rev-vdW-DF2//r2SCAN+rVV10 run on α-cristobalite SiO2(101) with single silanols (one OH per surface Si) at 4.9 per nm², reaction O-VO(OiPr)2* + H → O-VO(OiPr)(OCMe2)* + H2 (hydrogen abstraction by a radical; following O-H* + VO(OiPr)3 → O-VO(OiPr)2* + iPrOH; the grafted V is bonded to one O of the surface), in-plane supercell area 1.63 nm² (remark: not checked against measurements) finished: adsorption energy before reaction (negative if bound) = -0.06 eV, reaction energy ΔE, separated reactants → separated products = -1.19 eV, reaction energy ΔE, separated reactants → separated products, at the most favorable site found = -1.16 eV, reaction energy ΔE, separated reactants → adsorbed products (before desorption) = -1.24 eV, product desorption energy = 0.05 eV